DFT results

Au3CuIn in P21/c, no. 14, (001) slab, 12.5-Å-thick slab by DFT-r2SCAN -> mean nearest-neighbour (NN) spacing 2.667 Å, distance between the top and bottom atomic planes of the slab 11.44 Å, separation of the closest pair of atoms 2.580 Å